Computed values

trigonal actinium uranium hafnium oxide AcUHfO6 (space group P-31c, #163) by HSE => calculated direct band gap 3.86 eV
Mg2SnS4 (space group Pnma) by HSE => calculated direct band gap 3.24 eV, calculated fundamental gap including spin–orbit effects 3.22 eV, calculated minimum vertical band gap in the presence of SOC 3.22 eV; vs measured: band gap = 2.05 eV (orthorhombic, approximate)
ordered Rb$_{0.5}$Na$_{0.5}$ReO$_4$ (space group C2/m, #12) by HSE => calculated direct band gap 5.87 eV, calculated fundamental gap including spin–orbit effects 5.81 eV, calculated minimum vertical band gap in the presence of SOC 5.83 eV
AcCe$_2$Rb$_3$Te$_6$ (space group C2/m, #12) by HSE => calculated direct band gap 2.70 eV